Calculated properties

With rev-vdW-DF2, we obtain for adsorbed NH2NH on Mo(110) (cyclopentadienyl precoverage 1.7 nm⁻²) (slab area 1.75 × 10⁻¹⁴ cm² per cell) a nearest surface Mo distance from adsorbate N of 2.17 Å, a length of the N–H bond in the adsorbed state of 1.03 Å and a d_N–N of the adsorbed species of 1.46 Å.

Calculations on an extra lanthanum atom in CH2-bridged organosilicate glass (SiCOH) with a CH2 bridge fraction of 0.25 (charge state +3, EF at midgap, averaged over the lowest-energy site of each cell) with DD-PBE0 on r²SCAN geometries (remark: not checked against measurements; the glass is a bond-switching model) yield a solution energy relative to a free La atom of -2.92 eV.

Calculations on an O atom (bonded to 1 Ga and 2 Zn; 3.62 Å from the defect) at an O vacancy holding two H (charge +2; as one H on metal and a hydroxyl; the missing O was bonded to 2 In and 2 Zn; nearest metals In at 1.9 Å, In at 2.1 Å, Zn at 2.4 Å, Zn at 3.1 Å and Ga at 3.6 Å) in a-InGaZnO4 at a low density of 5.53 g/cm³ with r2SCAN (remark: not checked against measurements; a learned potential made the glass; without the cell's charged background, about 0.2 eV higher per unit of positive charge; with the core hole its sign may differ) yield an O 1s BE shift (initial state only) vs. mean O BE of the defect-free film of 0.84 eV and an initial-state contribution to the O 1s binding energy shift, referenced to the same atom with no defect present of -0.01 eV.

Calculations on the removal of one surface atom as SiF(g) on 4H-SiC(0001), with one H on each top Si atom, after replacing 1.0 H per nm² by F (periodic surface cell, 0.98 nm² in area) with RPBE//r²SCAN+rVV10 (remark: not checked against measurements; an upper bound; on the hexagonally stacked one of this polytype's two terraces) yield an E_removal (easiest site found, any ligands from the surface) of 8.52 eV.